Relaxed structures from a DFT study of these cases:
- an N dangling bond (backed by two Ga and one Al) with added F near the interface of Si3N4 on the polar faces of Al0.25Ga0.75N
- an N dangling bond (backed by two Ga and one Al) near the interface of Si3N4 on the polar faces of Al0.25Ga0.75N

They can include metastable forms and reference structures, such as a clean host or a free molecule. Learned potentials proposed many of the starting structures, and made any amorphous part.

A periodic cell (Al20FGa55H20N146Si50, charge +3, net moment 1 μB), relaxed in r2SCAN:
292
Lattice="11.4786 0 0 -0.4415 11.4701 0 -0.3003 -0.2072 23.7841" pbc="T T T"
N 10.244 1.195 0.46
N 0.057 6.617 0.543
N 7.004 1.976 0.735
N 9.184 4.4 0.679
N 6.093 5.009 0.747
N 4.286 11.024 0.728
N 3.846 2.712 0.83
N 0.77 3.514 0.842
N 2.131 8.868 0.837
N 10.582 9.674 0.814
N 1.717 0.382 0.854
N 3.103 5.79 0.916
N 8.312 7.358 0.9
N 7.453 10.4 0.899
N 5.24 8.044 0.995
Ga 8.753 2.495 1.244
Al 0.447 1.656 1.329
Ga 10.156 7.848 1.332
Al 9.256 10.954 1.28
Ga 6.558 0.278 1.372
Ga 5.713 3.178 1.402
Ga 10.959 4.857 1.413
Ga 7.84 5.56 1.446
Ga 1.796 7.021 1.399
Al 0.852 10.165 1.408
Ga 3.357 0.948 1.529
Ga 2.583 4.101 1.478
Al 4.759 6.217 1.452
Ga 7.032 8.629 1.554
Ga 3.864 9.312 1.556
N 0.39 1.721 3.239
N 8.799 2.501 3.235
N 9.218 10.924 3.192
N 6.526 0.191 3.317
N 5.673 3.31 3.348
N 10.974 4.827 3.315
N 10.11 7.829 3.283
N 0.87 10.077 3.31
N 3.499 0.952 3.418
N 2.587 4.049 3.411
N 7.831 5.537 3.36
N 4.83 6.322 3.361
N 1.743 7.102 3.378
N 6.955 8.606 3.444
N 3.895 9.318 3.45
Ga 10.111 1.225 3.92
Ga 7.007 1.997 3.927
Al 3.046 5.823 3.949
Ga 10.545 9.64 3.919
Ga 1.686 0.426 3.965
Ga 3.919 2.763 4.016
Ga 0.813 3.496 3.968
Ga 9.207 4.274 3.954
Al 6.098 5.048 3.978
Ga -0.03 6.594 4
Ga 8.343 7.329 3.982
Al 5.224 8.067 4.028
Al 2.128 8.847 4.017
Ga 7.457 10.431 3.965
Ga 4.364 11.137 4.052
N 1.699 0.449 5.91
N 10.105 1.217 5.872
N 6.992 1.944 5.891
N 3.902 2.744 5.944
N 0.779 3.53 5.918
N 9.254 4.289 5.897
N 6.109 5.034 5.858
N 3.003 5.836 5.861
N -0.028 6.549 5.944
N 8.338 7.351 5.91
N 5.196 8.119 5.897
N 2.162 8.844 5.908
N 10.539 9.645 5.868
N 7.424 10.45 5.908
N 4.377 11.122 5.989
Al 6.554 0.205 6.539
Ga 8.768 2.486 6.506
Ga 5.681 3.251 6.541
Ga 2.571 4.043 6.533
Al 10.984 4.791 6.522
Ga 7.878 5.549 6.501
Ga 4.78 6.31 6.529
Al 1.721 7.085 6.504
Ga 10.115 7.867 6.532
Ga 6.982 8.636 6.507
Al 3.896 9.356 6.531
Ga 9.215 10.91 6.535
Ga 3.461 0.955 6.577
Ga 0.384 1.729 6.565
Ga 0.828 10.133 6.563
N 6.54 0.207 8.438
N 8.761 2.493 8.449
N 10.991 4.784 8.419
N 7.828 5.548 8.435
N 1.727 7.087 8.393
N 6.947 8.619 8.448
N 3.923 9.323 8.419
N 3.425 0.992 8.535
N 0.418 1.692 8.534
N 5.637 3.276 8.499
N 2.612 3.998 8.495
N 4.829 6.309 8.487
N 10.106 7.905 8.472
N 0.846 10.184 8.531
N 9.215 10.909 8.487
Ga 9.198 4.303 9.025
Ga -0.043 6.597 9.028
Ga 8.316 7.354 9.016
Al 5.225 8.087 9.031
Ga 10.088 1.228 9.111
Ga 6.988 1.987 9.091
Al 3.903 2.746 9.097
Ga 0.835 3.51 9.126
Al 6.111 5.027 9.052
Ga 3.022 5.808 9.088
Ga 2.155 8.85 9.114
Ga 7.433 10.4 9.08
Ga 4.314 11.125 9.068
Al 1.718 0.447 9.174
Ga 10.556 9.685 9.186
N 8.339 7.379 10.929
N 5.21 8.085 10.923
N 3.907 2.754 11.009
N 9.187 4.309 10.953
N 6.127 5.002 10.954
N -0.024 6.641 10.956
N 7.435 10.405 11.043
N 4.266 11.042 11.013
N 1.69 0.452 11.11
N 10.069 1.293 11.059
N 7.039 1.97 11.068
N 0.816 3.494 11.138
N 2.968 5.832 11.056
N 2.178 8.797 11.087
N 10.555 9.749 11.209
Ga 10.955 4.866 11.519
Ga 4.791 6.278 11.547
Ga 6.472 0.153 11.587
Al 8.785 2.575 11.579
Ga 5.681 3.226 11.607
Ga 7.863 5.622 11.581
Ga 10.089 7.901 11.605
Ga 6.984 8.598 11.562
Al 3.925 9.263 11.604
Ga 3.483 0.952 11.707
Al 0.348 1.704 11.658
Ga 2.607 4.038 11.713
Al 1.662 7.065 11.67
Ga 9.132 11.02 11.747
Ga 0.934 10.108 11.851
H 0.222 1.548 13.242
H 3.779 1.141 13.294
N 6.104 -0.023 13.425
N 8.916 2.953 13.39
N 10.761 5.208 13.448
N 8.042 5.783 13.512
N 4.989 6.132 13.465
N 9.975 7.824 13.509
N 6.968 8.307 13.463
N 1.398 7.111 13.559
N 4.045 8.694 13.571
N 5.593 3.147 13.741
N 2.999 4.269 13.68
N 9.021 -0.003 13.806
N 1.552 9.801 13.816
H 6.58 3.374 13.922
H -0.05 4.538 13.856
Si 9.118 4.574 13.938
Si 8.375 7.429 14.023
H 4.236 9.638 13.95
Si -0.235 6.837 14.111
Si 5.484 7.653 14.06
Si 4.644 4.668 14.231
H 0.443 2.678 14.27
Si 2.373 8.33 14.317
H 9.328 10.974 14.347
Si 5.623 1.327 14.418
Si 6.967 11.167 14.494
Si 8.831 1.719 14.556
N 0.54 3.413 14.991
N 7.256 1.377 15.146
Si 0.875 10.592 15.096
Si 2.129 3.95 15.156
N 1.516 0.801 15.345
N 10.652 10.658 15.52
N 9.185 4.333 15.61
N 3.335 2.793 15.678
N 8.439 7.872 15.744
N 4.646 0.5 15.751
N 10.089 1.851 15.762
N 5.688 7.678 15.781
N 6.591 10.202 15.839
N 4.738 4.868 15.948
N -0.391 6.799 15.868
Si 10.599 3.473 16.019
N 2.791 8.038 16.017
Si -0.114 0.816 16.11
Si 3.016 1.188 16.079
H 9.025 5.128 16.215
N 1.96 5.289 16.246
Si 7.025 8.614 16.354
Si 9.793 7.582 16.745
N 1.253 10.021 16.749
Si 4.568 3.381 16.807
Si 4.359 7.951 16.751
Si 5.238 10.89 16.775
H 6.457 2.101 16.91
Si 3.457 5.424 17.049
Si 0.498 5.774 16.996
Si -0.397 10.206 17.136
Si 2.491 9.18 17.433
N 4.215 9.599 17.366
N 5.713 2.409 17.544
N -0.389 4.216 17.459
N 2.573 1.365 17.73
H 6.799 6.099 17.758
N 10.263 8.928 17.778
N -0.151 0.323 17.853
N 9.399 6.426 17.942
H 1.88 0.697 18.045
N 3.508 4.012 18.024
N 4.058 6.719 17.962
N 6.757 0.161 18.076
N 7.04 8.826 18.101
N 0.629 6.769 18.43
H 8.759 2.155 18.47
Si 2.714 2.72 18.744
Si 7.937 6.011 18.687
Si 7.309 10.445 18.774
Si 10.075 3.894 18.896
Si 5.798 1.349 19.001
N 9.643 2.219 18.971
N 8.378 4.446 19.215
Si 10.598 6.487 19.2
N 2.126 8.871 19.216
Si 10.359 0.702 19.265
N 8.946 10.694 19.363
Si 10.068 9.283 19.467
Si 6.493 8.125 19.641
Si 4.271 6.262 19.669
N 4.006 2.193 19.789
Si 1.605 7.273 19.805
N 4.426 11.226 19.804
N 1.435 3.035 19.857
N 10.981 4.959 19.918
N 5.434 4.896 19.998
N 2.576 5.868 20.127
N 9.945 7.742 20.134
N 4.861 7.939 20.14
N 6.435 2.459 20.239
N 7.515 6.884 20.165
N 2.122 0.324 20.34
Si 7.154 4.018 20.309
N 6.725 9.744 20.319
N -0.096 9.914 20.427
Si 1.609 10.077 20.384
Si 1.174 4.663 20.475
Si 3.761 0.705 20.582
Si 4.93 3.36 20.586
Si 4.507 9.64 20.678
Si 1.134 1.616 20.904
H -0.447 10.738 20.936
N 11.006 0.968 20.979
Si 8.803 7.336 21.325
N 0.723 7.38 21.424
H 0.15 8.223 21.382
N 2.992 9.81 21.656
N 5.919 10.018 21.651
Si 7.681 10.094 21.757
N 8.493 0.3 22.005
N 7.365 4.301 22.038
N 4.49 3.615 22.224
N 0.822 4.835 22.184
N 9.591 5.999 22.209
N 8.544 8.764 22.198
H 7.624 0.772 22.274
N 3.964 0.946 22.284
H 5.468 6.093 22.345
Si 9.883 1.298 22.397
N 1.658 2.295 22.404
N 10.143 3.057 22.382
Si -0.122 6.237 22.519
Si 8.975 4.397 22.698
Si 5.77 4.731 22.781
Si 3.384 2.452 22.904
Si 0.386 3.374 22.909
Si 3.381 10.905 22.94
F 4.883 8.026 23.32
H 1.917 8.582 23.603
H 10.223 9.414 23.574
H 7.963 7.276 23.673
H 6.928 10.038 23.706

A periodic cell (Al20FGa55H20N146Si50, charge +3, net moment 1 μB), relaxed in r2SCAN:
292
Lattice="11.4786 0 0 -0.4415 11.4701 0 -0.3003 -0.2072 23.7841" pbc="T T T"
N 10.355 1.156 0.404
N 0.097 6.57 0.54
N 2.026 0.213 0.588
N 7.053 1.938 0.701
N 9.21 4.386 0.692
N 4.233 11.021 0.73
N 3.879 2.68 0.84
N 0.82 3.484 0.829
N 6.119 4.973 0.766
N 10.66 9.651 0.787
N 7.529 10.376 0.799
N 3.159 5.744 0.907
N 8.373 7.335 0.885
N 2.197 8.772 0.851
Ga 6.549 0.199 1.233
Al 0.57 1.609 1.217
Ga 8.78 2.48 1.25
N 5.323 7.974 1.192
Al 9.312 10.924 1.248
Ga 10.214 7.815 1.327
Ga 5.766 3.141 1.395
Ga 10.996 4.82 1.419
Ga 1.849 6.959 1.405
Al 0.947 10.063 1.38
Ga 2.637 4.072 1.487
Ga 7.865 5.547 1.46
Al 4.799 6.195 1.485
Ga 7.079 8.624 1.504
Ga 3.958 9.269 1.51
Ga 3.548 0.927 1.631
N 0.483 1.651 3.136
N 6.56 0.156 3.238
N 8.85 2.475 3.221
N 9.268 10.902 3.157
N 5.718 3.274 3.341
N 11.015 4.79 3.313
N 10.158 7.807 3.271
N 0.922 10.074 3.267
N 2.626 4.024 3.415
N 7.866 5.518 3.365
N 4.854 6.269 3.4
N 1.778 7.07 3.38
N 7.015 8.594 3.42
N 3.931 9.295 3.441
N 3.533 0.937 3.478
Ga 10.174 1.196 3.875
Ga 7.044 1.944 3.901
Ga 0.858 3.454 3.945
Ga 10.589 9.622 3.9
Ga 7.493 10.419 3.93
Ga 1.731 0.394 3.99
Ga 3.965 2.759 4.041
Ga 9.242 4.252 3.955
Al 6.136 5.015 3.99
Al 3.076 5.798 3.972
Ga 0.01 6.566 4.002
Ga 8.382 7.319 3.975
Al 5.266 8.044 3.994
Al 2.179 8.824 3.998
Ga 4.425 11.092 4.045
N 10.146 1.209 5.834
N 10.572 9.636 5.848
N 1.725 0.437 5.916
N 7.022 1.926 5.869
N 0.804 3.508 5.896
N 9.28 4.277 5.891
N 6.14 5.017 5.864
N 3.023 5.825 5.873
N -0.005 6.537 5.939
N 8.367 7.345 5.901
N 5.227 8.111 5.877
N 2.185 8.838 5.893
N 7.454 10.446 5.882
N 3.933 2.738 5.957
N 4.412 11.112 5.982
Al 6.586 0.195 6.535
Ga 8.797 2.471 6.492
Ga 5.717 3.237 6.548
Ga 2.591 4.033 6.541
Al 11.01 4.779 6.517
Ga 7.906 5.544 6.501
Ga 4.809 6.306 6.524
Al 1.742 7.082 6.505
Ga 10.14 7.86 6.529
Ga 7.007 8.633 6.494
Al 3.924 9.345 6.519
Ga 9.244 10.903 6.517
Ga 3.495 0.945 6.58
Ga 0.408 1.719 6.571
Ga 0.855 10.119 6.57
N 6.556 0.212 8.434
N 8.774 2.495 8.438
N 11.007 4.788 8.413
N 7.844 5.557 8.431
N 1.733 7.1 8.389
N 6.961 8.628 8.437
N 3.933 9.33 8.411
N 3.441 0.998 8.537
N 0.431 1.696 8.534
N 5.655 3.28 8.499
N 2.621 4.004 8.492
N 4.843 6.319 8.479
N 10.117 7.913 8.468
N 0.859 10.192 8.535
N 9.23 10.915 8.473
Ga 9.21 4.31 9.024
Al 6.123 5.038 9.05
Ga -0.034 6.605 9.034
Ga 8.326 7.365 9.019
Al 5.237 8.099 9.029
Ga 10.098 1.232 9.111
Ga 7 1.992 9.1
Al 3.916 2.761 9.101
Ga 0.847 3.519 9.137
Ga 3.031 5.821 9.087
Ga 2.167 8.857 9.123
Ga 7.448 10.406 9.078
Ga 4.331 11.13 9.066
Al 1.732 0.455 9.179
Ga 10.568 9.692 9.191
N 6.125 5.027 10.943
N 8.333 7.405 10.934
N 5.209 8.12 10.919
N 3.905 2.784 11.009
N 9.182 4.33 10.95
N 2.96 5.864 11.033
N -0.033 6.664 10.961
N 7.437 10.421 11.041
N 4.269 11.065 11.017
N 1.703 0.476 11.126
N 10.068 1.308 11.059
N 7.037 1.985 11.077
N 0.806 3.512 11.134
N 2.175 8.823 11.096
N 10.556 9.771 11.218
Ga 10.951 4.886 11.523
Ga 4.781 6.309 11.537
Ga 6.48 0.165 11.605
Al 8.782 2.597 11.579
Ga 5.679 3.261 11.626
Ga 7.851 5.646 11.584
Ga 10.078 7.923 11.623
Ga 6.975 8.62 11.578
Al 3.92 9.285 11.617
Ga 3.504 0.993 11.667
Al 0.347 1.728 11.663
Al 1.659 7.085 11.681
Ga 2.587 4.082 11.756
Ga 9.126 11.039 11.752
Ga 0.934 10.131 11.872
H 0.209 1.537 13.244
H 3.941 1.223 13.325
N 6.066 -0.049 13.436
N 8.914 2.984 13.385
N 4.983 6.188 13.437
N 10.747 5.239 13.452
N 8.028 5.822 13.515
N 9.939 7.866 13.535
N 6.941 8.362 13.489
N 2.907 4.327 13.633
N 1.355 7.175 13.559
N 4.011 8.732 13.59
N 5.542 3.211 13.709
N 8.961 0.028 13.832
N 1.539 9.856 13.849
H -0.06 4.575 13.863
Si 9.1 4.609 13.932
H 6.509 3.45 13.956
Si 8.335 7.467 14.041
H 4.203 9.679 13.957
Si 4.51 4.735 14.15
Si -0.259 6.874 14.109
Si 5.45 7.685 14.065
Si 5.481 1.343 14.337
H 0.397 2.686 14.261
Si 2.338 8.362 14.333
H 9.273 11.008 14.363
Si 8.769 1.754 14.546
Si 6.904 11.211 14.539
N 0.514 3.406 14.992
N 7.175 1.43 15.116
Si 2.135 3.932 15.089
Si 0.829 10.611 15.129
N 1.452 0.819 15.396
N 10.598 10.67 15.532
N 9.156 4.354 15.602
N 3.34 2.773 15.675
N 4.589 0.509 15.762
N 10.017 1.867 15.784
N 5.629 7.743 15.799
N 8.374 7.916 15.784
N 4.639 4.943 15.876
N -0.422 6.816 15.87
N 6.548 10.287 15.947
Si 10.57 3.486 15.998
N 2.727 8.04 16.049
Si -0.184 0.83 16.12
Si 2.972 1.211 16.092
H 8.996 5.141 16.217
N 1.925 5.231 16.28
Si 6.953 8.665 16.403
H 6.575 2.237 16.616
Si 4.582 3.435 16.677
Si 9.755 7.593 16.735
Si 4.294 7.959 16.779
N 1.174 10.02 16.796
Si 5.1 10.914 16.796
Si 0.474 5.759 16.978
Si 3.423 5.409 17.056
Si -0.475 10.214 17.144
N 5.931 2.66 17.32
N 4.12 9.617 17.403
N 11.032 4.211 17.457
Si 2.412 9.169 17.479
N 2.592 1.313 17.75
H 6.773 6.156 17.785
N 10.152 8.961 17.786
N 11.184 0.299 17.88
N 9.384 6.443 17.931
N 3.617 3.971 18.036
N 4.033 6.702 17.988
H 8.97 2.127 18.147
N 6.491 0.227 18.236
H 2.02 0.589 18.153
N 6.861 8.883 18.19
N 0.61 6.751 18.412
Si 2.854 2.65 18.738
Si 7.923 6.104 18.7
Si 5.985 1.791 18.785
Si 10.045 3.901 18.902
Si 7.046 10.468 18.873
N 9.579 2.223 18.963
Si 10.603 6.424 19.181
Si 10.329 0.737 19.31
N 8.403 4.564 19.276
N 2.043 8.843 19.271
Si 10.055 9.221 19.47
N 8.808 10.648 19.592
N 4.267 1.978 19.693
Si 4.241 6.194 19.686
Si 1.573 7.238 19.798
Si 6.343 8.184 19.777
N 1.631 3.006 19.898
N 11.02 4.899 19.916
N 5.43 4.873 20.046
N 2.549 5.824 20.112
N 9.976 7.679 20.118
N 6.579 2.577 20.187
N 7.482 6.98 20.188
N 2.196 0.279 20.282
N 4.76 7.789 20.292
N 4.309 10.601 20.259
Si 7.164 4.179 20.351
N -0.183 9.934 20.42
Si 1.23 4.626 20.466
N 6.567 9.87 20.508
Si 1.526 10.037 20.467
Si 5.004 3.288 20.601
Si 3.873 0.525 20.654
N 11.036 1.017 20.948
Si 1.218 1.583 20.879
H -0.522 10.761 20.922
Si 8.824 7.37 21.314
Si 4.104 9.122 21.322
Si 8.119 10.281 21.311
N 5.407 10.36 21.276
N 0.717 7.338 21.415
H 0.169 8.196 21.406
N 8.532 0.405 21.95
N 2.472 9.73 21.953
N 7.357 4.382 22.078
N 8.629 8.895 22.054
N 4.518 3.522 22.217
N 0.854 4.818 22.171
N 9.594 6.026 22.221
N 3.857 0.853 22.331
Si 9.919 1.359 22.39
N 1.631 2.248 22.422
N 10.152 3.097 22.384
H 5.343 6.079 22.411
H 7.684 0.672 22.459
Si -0.099 6.213 22.514
Si 8.978 4.426 22.722
F 4.394 8.345 22.733
Si 5.744 4.726 22.81
Si 3.389 2.384 22.91
Si 0.403 3.374 22.899
Si 2.719 10.98 23.202
H 10.298 9.393 23.546
H 1.979 8.506 23.613
H 7.192 9.977 23.583
H 8.02 7.176 23.656

A periodic cell (Al20FGa55H20N146Si50, charge +3, net moment 1 μB), relaxed in r2SCAN:
292
Lattice="11.4786 0 0 -0.4415 11.4701 0 -0.3003 -0.2072 23.7841" pbc="T T T"
N 10.354 1.162 0.415
N 0.094 6.578 0.546
N 2.047 0.198 0.561
N 7.059 1.947 0.705
N 9.211 4.389 0.694
N 4.263 11.025 0.723
N 3.885 2.674 0.821
N 0.821 3.492 0.837
N 6.117 4.984 0.754
N 2.206 8.773 0.837
N 10.661 9.654 0.785
N 7.527 10.383 0.803
N 3.156 5.752 0.897
N 8.358 7.344 0.881
N 5.295 8.023 0.983
Ga 6.561 0.21 1.243
Al 0.574 1.612 1.21
Al 9.312 10.928 1.242
Ga 8.787 2.485 1.252
Ga 10.207 7.822 1.323
Ga 5.764 3.145 1.388
Ga 10.995 4.826 1.421
Ga 1.844 6.963 1.401
Al 0.95 10.069 1.359
Ga 2.644 4.072 1.471
Ga 7.865 5.55 1.452
Al 4.796 6.202 1.458
Ga 7.082 8.641 1.509
Ga 3.93 9.308 1.541
Ga 3.541 0.924 1.607
N 0.487 1.654 3.132
N 6.562 0.167 3.245
N 8.852 2.482 3.223
N 9.265 10.905 3.155
N 5.717 3.287 3.333
N 11.015 4.797 3.315
N 10.153 7.812 3.268
N 0.926 10.077 3.254
N 2.633 4.033 3.403
N 7.866 5.526 3.359
N 4.864 6.305 3.361
N 1.778 7.078 3.374
N 6.996 8.597 3.406
N 3.939 9.297 3.442
N 3.536 0.94 3.46
Ga 10.175 1.2 3.872
Ga 7.045 1.958 3.901
Ga 0.862 3.46 3.937
Ga 10.591 9.628 3.893
Ga 7.492 10.425 3.931
Ga 1.735 0.397 3.982
Ga 3.965 2.762 4.031
Ga 9.242 4.259 3.954
Al 6.134 5.03 3.976
Al 3.081 5.809 3.956
Ga 0.007 6.572 3.998
Ga 8.376 7.326 3.971
Al 5.267 8.054 4.017
Al 2.175 8.829 3.998
Ga 4.427 11.108 4.047
N 10.146 1.214 5.831
N 10.573 9.641 5.843
N 1.726 0.441 5.91
N 7.02 1.934 5.868
N 3.932 2.742 5.947
N 0.804 3.514 5.889
N 9.277 4.284 5.889
N 6.135 5.028 5.852
N 3.027 5.832 5.86
N -0.005 6.543 5.935
N 8.364 7.352 5.895
N 5.226 8.117 5.886
N 2.186 8.844 5.889
N 7.453 10.45 5.88
N 4.41 11.118 5.981
Al 6.586 0.202 6.535
Ga 8.796 2.478 6.491
Ga 5.714 3.246 6.542
Ga 2.592 4.039 6.533
Al 11.009 4.784 6.514
Ga 7.902 5.55 6.497
Ga 4.807 6.309 6.528
Al 1.742 7.087 6.501
Ga 10.139 7.866 6.526
Ga 7.009 8.64 6.501
Al 3.921 9.353 6.525
Ga 9.245 10.909 6.516
Ga 3.493 0.952 6.579
Ga 0.409 1.724 6.567
Ga 0.853 10.125 6.569
N 6.554 0.217 8.432
N 8.772 2.499 8.436
N 11.004 4.792 8.409
N 7.841 5.561 8.427
N 1.731 7.104 8.385
N 6.96 8.633 8.439
N 3.931 9.335 8.413
N 3.439 1.002 8.533
N 0.43 1.7 8.53
N 5.653 3.285 8.494
N 2.62 4.009 8.486
N 4.841 6.323 8.479
N 10.115 7.917 8.465
N 0.857 10.195 8.533
N 9.228 10.919 8.471
Ga 9.208 4.314 9.023
Ga -0.036 6.609 9.032
Ga 8.324 7.368 9.021
Al 5.235 8.103 9.031
Ga 10.096 1.236 9.11
Ga 6.998 1.996 9.1
Al 3.914 2.765 9.1
Ga 0.845 3.523 9.134
Al 6.122 5.041 9.052
Ga 3.028 5.824 9.087
Ga 2.164 8.861 9.124
Ga 7.446 10.412 9.082
Ga 4.329 11.135 9.07
Al 1.731 0.459 9.178
Ga 10.565 9.695 9.192
N 9.178 4.333 10.95
N 6.122 5.029 10.944
N 8.33 7.407 10.934
N 5.207 8.123 10.919
N 3.902 2.787 11.006
N 2.957 5.866 11.03
N -0.037 6.666 10.959
N 7.433 10.425 11.043
N 4.266 11.068 11.019
N 1.7 0.478 11.123
N 10.065 1.311 11.058
N 7.033 1.988 11.077
N 0.802 3.514 11.13
N 2.172 8.825 11.096
N 10.553 9.773 11.218
Ga 10.947 4.888 11.524
Ga 4.777 6.312 11.538
Ga 6.475 0.169 11.611
Al 8.778 2.599 11.58
Ga 5.674 3.262 11.629
Ga 7.848 5.649 11.588
Ga 10.075 7.925 11.627
Ga 6.974 8.622 11.58
Al 3.918 9.287 11.62
Ga 3.499 0.996 11.676
Al 0.344 1.729 11.661
Al 1.654 7.087 11.68
Ga 2.584 4.083 11.755
Ga 9.122 11.042 11.755
Ga 0.932 10.133 11.874
H 0.209 1.535 13.24
H 3.92 1.218 13.323
N 6.059 -0.045 13.444
N 8.909 2.983 13.387
N 4.979 6.188 13.437
N 10.742 5.239 13.453
N 8.024 5.824 13.52
N 9.935 7.867 13.539
N 6.94 8.364 13.489
N 2.902 4.327 13.63
N 1.348 7.174 13.555
N 4.01 8.731 13.591
N 5.536 3.21 13.712
N 8.956 0.026 13.834
H -0.066 4.573 13.864
Si 9.095 4.608 13.935
N 1.534 9.854 13.851
H 6.503 3.45 13.96
Si 8.331 7.47 14.049
H 4.199 9.678 13.962
Si -0.264 6.873 14.112
Si 5.453 7.684 14.067
Si 4.503 4.736 14.15
H 0.39 2.678 14.261
Si 2.334 8.358 14.329
Si 5.483 1.345 14.354
H 9.267 11.005 14.366
Si 8.765 1.752 14.549
Si 6.899 11.207 14.545
N 0.506 3.403 14.987
N 7.173 1.429 15.122
Si 2.126 3.93 15.085
Si 0.823 10.606 15.133
N 1.442 0.814 15.4
N 10.592 10.66 15.54
N 9.152 4.35 15.604
N 3.329 2.773 15.674
N 4.585 0.516 15.776
N 10.013 1.862 15.787
N 5.641 7.731 15.8
N 8.37 7.924 15.795
N 4.626 4.947 15.874
N -0.432 6.814 15.873
Si 10.566 3.479 15.999
N 2.719 8.019 16.04
N 6.543 10.284 15.952
Si -0.193 0.82 16.131
Si 2.959 1.213 16.102
H 8.992 5.134 16.222
N 1.91 5.232 16.268
Si 6.949 8.669 16.424
H 6.565 2.254 16.624
Si 4.563 3.442 16.682
Si 9.749 7.593 16.743
Si 4.293 7.949 16.761
N 1.173 10.012 16.798
Si 5.102 10.914 16.804
Si 3.405 5.42 17.048
Si 0.464 5.754 16.978
Si -0.477 10.205 17.152
N 5.911 2.664 17.325
N 4.122 9.6 17.356
N 11.027 4.204 17.459
Si 2.417 9.159 17.467
N 2.548 1.335 17.752
H 6.763 6.167 17.809
N 10.154 8.953 17.799
N 11.168 0.286 17.89
N 9.376 6.436 17.933
N 3.59 3.988 18.03
N 4.022 6.709 17.985
N 6.512 0.234 18.237
H 1.984 0.608 18.163
H 8.958 2.116 18.154
N 6.848 8.887 18.228
N 0.605 6.739 18.414
Si 2.82 2.673 18.734
Si 7.923 6.089 18.71
Si 5.961 1.786 18.785
Si 10.042 3.888 18.904
Si 7.004 10.465 18.941
N 9.573 2.212 18.967
Si 10.597 6.415 19.178
Si 10.311 0.722 19.323
N 8.396 4.543 19.268
N 2.055 8.818 19.257
Si 10.071 9.215 19.485
N 8.804 10.633 19.627
N 4.236 2.017 19.668
Si 4.229 6.202 19.68
Si 1.563 7.233 19.806
Si 6.374 8.149 19.802
N 1.602 3.018 19.906
N 11.007 4.896 19.922
N 4.085 10.686 19.898
N 5.425 4.883 20.035
N 2.544 5.826 20.117
N 9.983 7.67 20.119
N 6.556 2.572 20.186
N 7.5 6.95 20.216
N 2.123 0.315 20.319
Si 7.161 4.162 20.348
N 4.765 7.805 20.31
N -0.143 9.92 20.42
Si 1.583 10.059 20.431
Si 1.218 4.632 20.472
Si 3.829 0.538 20.564
Si 4.985 3.3 20.586
N 6.602 9.796 20.609
Si 1.173 1.603 20.897
Si 4.138 9.374 20.936
H -0.48 10.749 20.918
N 11.003 1.016 20.964
Si 8.85 7.358 21.33
N 0.719 7.344 21.428
H 0.182 8.209 21.416
Si 8.161 10.253 21.351
N 5.631 10.03 21.662
N 2.628 9.684 21.915
N 8.531 0.382 21.979
N 7.364 4.36 22.075
N 8.694 8.874 22.091
N 4.513 3.52 22.207
N 0.852 4.824 22.178
N 9.602 6.014 22.231
N 3.876 0.848 22.274
Si 9.909 1.356 22.396
N 1.627 2.256 22.431
N 10.156 3.095 22.395
H 5.357 6.037 22.357
H 7.69 0.621 22.511
Si -0.097 6.218 22.521
Si 8.982 4.418 22.722
Si 5.749 4.706 22.795
Si 3.393 2.368 22.886
Si 0.404 3.381 22.908
Si 2.81 10.965 23.153
F 4.934 7.964 23.301
H 10.281 9.387 23.544
H 2.008 8.503 23.6
H 7.117 10.007 23.587
H 8.006 7.2 23.652
